Simulation summary

Sr₂GeO₄ (space group P2₁/c) was studied in DFT-r2SCAN, where its root-mean-square displacement of strontium atoms along a at 298 K equals 0.093 angstrom, its root-mean-square displacement of strontium atoms along b at 298 K equals 0.078 angstrom, its u_rms,∥c(Sr, 298 K) equals 0.091 angstrom, its root-mean-square displacement of germanium atoms along a at 298 K equals 0.072 angstrom, its root-mean-square displacement of germanium atoms along b at 298 K equals 0.067 angstrom and its u_rms,∥c(Ge, 298 K) equals 0.074 angstrom.
Within DFT-r2SCAN, BaSrZn2O2Te2 (space group P3m1) is found to have a u_rms,∥c(O, 298 K) of 0.102 angstrom, an rms displacement of O perpendicular to c at 298 K of 0.110 angstrom, a u_rms,∥c(Te, 298 K) of 0.098 angstrom and an rms displacement of Te perpendicular to c at 298 K of 0.102 angstrom.
SrNi₂(PO₄)₂ (space group P1̄) was studied in r2SCAN+U, where its root-mean-square displacement of strontium atoms along a at 298 K equals 0.101 angstrom, its root-mean-square displacement of strontium atoms along b at 298 K equals 0.087 angstrom, its u_rms,∥c(Sr, 298 K) equals 0.082 angstrom, its root-mean-square displacement of nickel atoms along a at 298 K equals 0.071 angstrom, its root-mean-square displacement of nickel atoms along b at 298 K equals 0.097 angstrom and its u_rms,∥c(Ni, 298 K) equals 0.084 angstrom.
Within DFT-r2SCAN, RbP₄N₇ (space group Pnma) is found to have a root-mean-square displacement of rubidium atoms along a at 298 K of 0.104 angstrom, a root-mean-square displacement of rubidium atoms along b at 298 K of 0.098 angstrom, a u_rms,∥c(Rb, 298 K) of 0.102 angstrom, a root-mean-square displacement of phosphorus atoms along a at 298 K of 0.055 angstrom, a root-mean-square displacement of phosphorus atoms along b at 298 K of 0.054 angstrom and a u_rms,∥c(P, 298 K) of 0.052 angstrom.
Within r2SCAN+rVV10, BaLa₂Se₄ (space group Pnma) is found to have a root-mean-square displacement of selenium atoms along a at 298 K of 0.104 angstrom, a root-mean-square displacement of selenium atoms along b at 298 K of 0.098 angstrom and a u_rms,∥c(Se, 298 K) of 0.102 angstrom.
KHoBeF₆ (space group P2₁/m) was studied in DFT-r2SCAN, where its root-mean-square displacement of beryllium atoms along a at 298 K equals 0.090 angstrom, its root-mean-square displacement of beryllium atoms along b at 298 K equals 0.092 angstrom, its u_rms,∥c(Be, 298 K) equals 0.088 angstrom, its root-mean-square displacement of fluorine atoms along a at 298 K equals 0.105 angstrom, its root-mean-square displacement of fluorine atoms along b at 298 K equals 0.130 angstrom and its u_rms,∥c(F, 298 K) equals 0.126 angstrom.
Within DFT-r2SCAN, In₂TiO₅ (space group Pnma) is found to have a root-mean-square displacement of indium atoms along a at 298 K of 0.073 angstrom, a root-mean-square displacement of indium atoms along b at 298 K of 0.063 angstrom, a u_rms,∥c(In, 298 K) of 0.070 angstrom, a root-mean-square displacement of titanium atoms along a at 298 K of 0.071 angstrom, a root-mean-square displacement of titanium atoms along b at 298 K of 0.051 angstrom and a u_rms,∥c(Ti, 298 K) of 0.065 angstrom.
Within DFT-r2SCAN, Ba₂In₂O₅ (space group C2/m) is found to have a root-mean-square displacement of oxygen atoms along a at 298 K of 0.107 angstrom, a root-mean-square displacement of oxygen atoms along b at 298 K of 0.096 angstrom and a u_rms,∥c(O, 298 K) of 0.112 angstrom.
Within DFT-r2SCAN, LaCoSi3 (space group I4mm) is found to have a u_rms,∥c(La, 298 K) of 0.071 angstrom, an rms displacement of La perpendicular to c at 298 K of 0.068 angstrom, a u_rms,∥c(Co, 298 K) of 0.062 angstrom, an rms displacement of Co perpendicular to c at 298 K of 0.065 angstrom, a u_rms,∥c(Si, 298 K) of 0.072 angstrom and an rms displacement of Si perpendicular to c at 298 K of 0.083 angstrom.
Ca₂V₂O₇(O₂) (space group C2/c) was studied in DFT-r2SCAN, where its root-mean-square displacement of oxygen atoms along a at 298 K equals 0.172 angstrom, its root-mean-square displacement of oxygen atoms along b at 298 K equals 0.153 angstrom and its u_rms,∥c(O, 298 K) equals 0.215 angstrom.
Ho₂Zn(SO₄)₂(TeO₃)₂ (space group P1̄) was studied in DFT-r2SCAN, where its root-mean-square displacement of oxygen atoms along a at 298 K equals 0.110 angstrom, its root-mean-square displacement of oxygen atoms along b at 298 K equals 0.106 angstrom and its u_rms,∥c(O, 298 K) equals 0.102 angstrom.
Within DFT-r2SCAN, LaCr₄Se₈ (space group R3̄m) is found to have a u_rms,∥c(La, 298 K) of 0.095 angstrom, an rms displacement of La perpendicular to c at 298 K of 0.119 angstrom, a u_rms,∥c(Cr, 298 K) of 0.109 angstrom, an rms displacement of Cr perpendicular to c at 298 K of 0.097 angstrom, a u_rms,∥c(Se, 298 K) of 0.108 angstrom and an rms displacement of Se perpendicular to c at 298 K of 0.100 angstrom.
Within r2SCAN+rVV10, MnGaAlSe4 (space group I-4) is found to have a u_rms,∥c(Mn, 298 K) of 0.127 angstrom, an rms displacement of Mn perpendicular to c at 298 K of 0.112 angstrom, a u_rms,∥c(Ga, 298 K) of 0.104 angstrom, an rms displacement of Ga perpendicular to c at 298 K of 0.103 angstrom, a u_rms,∥c(Al, 298 K) of 0.098 angstrom and an rms displacement of Al perpendicular to c at 298 K of 0.110 angstrom.
Within r2SCAN+rVV10, SrCuScTe₂Se (space group Cmcm) is found to have a root-mean-square displacement of scandium atoms along a at 298 K of 0.094 angstrom, a root-mean-square displacement of scandium atoms along b at 298 K of 0.098 angstrom, a u_rms,∥c(Sc, 298 K) of 0.105 angstrom, a root-mean-square displacement of tellurium atoms along a at 298 K of 0.093 angstrom, a root-mean-square displacement of tellurium atoms along b at 298 K of 0.092 angstrom and a u_rms,∥c(Te, 298 K) of 0.094 angstrom.
Within DFT-r2SCAN, Nb₄O₅ (space group P4₂/nmc) is found to have a u_rms,∥c(Nb, 298 K) of 0.051 angstrom, an rms displacement of Nb perpendicular to c at 298 K of 0.049 angstrom, a u_rms,∥c(O, 298 K) of 0.064 angstrom and an rms displacement of O perpendicular to c at 298 K of 0.065 angstrom.
CaSn(H₂PO₂)₆ (space group R3̄) was studied in r2SCAN+rVV10, where its u_rms,∥c(P, 298 K) equals 0.123 angstrom, its rms displacement of P perpendicular to c at 298 K equals 0.145 angstrom, its u_rms,∥c(O, 298 K) equals 0.135 angstrom and its rms displacement of O perpendicular to c at 298 K equals 0.185 angstrom.
CaRuO₄ (space group I4₁/amd) was studied in DFT-r2SCAN, where its u_rms,∥c(Ca, 298 K) equals 0.105 angstrom, its rms displacement of Ca perpendicular to c at 298 K equals 0.104 angstrom, its u_rms,∥c(Ru, 298 K) equals 0.096 angstrom, its rms displacement of Ru perpendicular to c at 298 K equals 0.096 angstrom, its u_rms,∥c(O, 298 K) equals 0.124 angstrom and its rms displacement of O perpendicular to c at 298 K equals 0.138 angstrom.
Within DFT-r2SCAN, Hf₂ZrPd₄Sb₄ (space group I4̄2m) is found to have a u_rms,∥c(Sb, 298 K) of 0.075 angstrom and an rms displacement of Sb perpendicular to c at 298 K of 0.076 angstrom.
fluoro-tremolite Ca₂Mg₅Si₈O₂₂F₂ was studied in DFT-r2SCAN, where its root-mean-square displacement of calcium atoms along a at 298 K equals 0.087 angstrom, its root-mean-square displacement of calcium atoms along b at 298 K equals 0.077 angstrom, its u_rms,∥c(Ca, 298 K) equals 0.085 angstrom, its root-mean-square displacement of magnesium atoms along a at 298 K equals 0.076 angstrom, its root-mean-square displacement of magnesium atoms along b at 298 K equals 0.070 angstrom and its u_rms,∥c(Mg, 298 K) equals 0.068 angstrom.
double perovskite La₂CoMnO₆ (space group P2₁/c) was studied in r2SCAN+U, where its root-mean-square displacement of manganese atoms along a at 298 K equals 0.054 angstrom, its root-mean-square displacement of manganese atoms along b at 298 K equals 0.056 angstrom, its u_rms,∥c(Mn, 298 K) equals 0.054 angstrom, its root-mean-square displacement of oxygen atoms along a at 298 K equals 0.081 angstrom, its root-mean-square displacement of oxygen atoms along b at 298 K equals 0.087 angstrom and its u_rms,∥c(O, 298 K) equals 0.082 angstrom.
Within DFT-r2SCAN, YAlTeO₆ (space group P3̄1c) is found to have a u_rms,∥c(O, 298 K) of 0.076 angstrom and an rms displacement of O perpendicular to c at 298 K of 0.072 angstrom.
Within DFT-r2SCAN, V4Fe2Si5 (space group Ibam) is found to have a root-mean-square displacement of silicon atoms along a at 298 K of 0.063 angstrom, a root-mean-square displacement of silicon atoms along b at 298 K of 0.061 angstrom and a u_rms,∥c(Si, 298 K) of 0.069 angstrom.
Within DFT-r2SCAN, Ca₇SnN₆ (space group Ibam) is found to have a root-mean-square displacement of calcium atoms along a at 298 K of 0.088 angstrom, a root-mean-square displacement of calcium atoms along b at 298 K of 0.087 angstrom, a u_rms,∥c(Ca, 298 K) of 0.100 angstrom, a root-mean-square displacement of tin atoms along a at 298 K of 0.063 angstrom, a root-mean-square displacement of tin atoms along b at 298 K of 0.059 angstrom and a u_rms,∥c(Sn, 298 K) of 0.074 angstrom.
NaCaLaH6 (space group P3) was studied in DFT-r2SCAN, where its u_rms,∥c(H, 298 K) equals 0.161 angstrom and its rms displacement of H perpendicular to c at 298 K equals 0.167 angstrom.
AgAuAl₂O₄ (space group P6̄m2) was studied in DFT-r2SCAN, where its u_rms,∥c(O, 298 K) equals 0.064 angstrom and its rms displacement of O perpendicular to c at 298 K equals 0.066 angstrom.
Within r2SCAN+U, MnTaWO6 (space group P42nm) is found to have a u_rms,∥c(O, 298 K) of 0.073 angstrom and an rms displacement of O perpendicular to c at 298 K of 0.079 angstrom.
Within r2SCAN+rVV10, Bi₂MgSe₄ (space group R3̄m) is found to have a u_rms,∥c(Bi, 298 K) of 0.132 angstrom, an rms displacement of Bi perpendicular to c at 298 K of 0.101 angstrom, a u_rms,∥c(Mg, 298 K) of 0.125 angstrom, an rms displacement of Mg perpendicular to c at 298 K of 0.111 angstrom, a u_rms,∥c(Se, 298 K) of 0.119 angstrom and an rms displacement of Se perpendicular to c at 298 K of 0.099 angstrom.
Ba3TmRu2O9 (space group P63/mmc) was studied in DFT-r2SCAN, where its u_rms,∥c(O, 298 K) equals 0.091 angstrom and its rms displacement of O perpendicular to c at 298 K equals 0.093 angstrom.
kyanite (Al₂SiO₅) was studied in DFT-r2SCAN, where its root-mean-square displacement of oxygen atoms along a at 298 K equals 0.061 angstrom, its root-mean-square displacement of oxygen atoms along b at 298 K equals 0.062 angstrom and its u_rms,∥c(O, 298 K) equals 0.059 angstrom.
Within DFT-r2SCAN, TbNiIn (space group P6̄2m) is found to have a u_rms,∥c(Tb, 298 K) of 0.086 angstrom, an rms displacement of Tb perpendicular to c at 298 K of 0.093 angstrom, a u_rms,∥c(Ni, 298 K) of 0.100 angstrom, an rms displacement of Ni perpendicular to c at 298 K of 0.098 angstrom, a u_rms,∥c(In, 298 K) of 0.096 angstrom and an rms displacement of In perpendicular to c at 298 K of 0.087 angstrom.
Within DFT-r2SCAN, Rb₂Zr(IO₃)₆ (space group R3̄) is found to have a u_rms,∥c(Rb, 298 K) of 0.134 angstrom, an rms displacement of Rb perpendicular to c at 298 K of 0.139 angstrom, a u_rms,∥c(Zr, 298 K) of 0.098 angstrom, an rms displacement of Zr perpendicular to c at 298 K of 0.095 angstrom, a u_rms,∥c(I, 298 K) of 0.103 angstrom and an rms displacement of I perpendicular to c at 298 K of 0.101 angstrom.
Within DFT-r2SCAN, orthorhombic MgSiN2 (space group Pna21) is found to have a root-mean-square displacement of nitrogen atoms along a at 298 K of 0.063 angstrom, a root-mean-square displacement of nitrogen atoms along b at 298 K of 0.060 angstrom and a u_rms,∥c(N, 298 K) of 0.063 angstrom.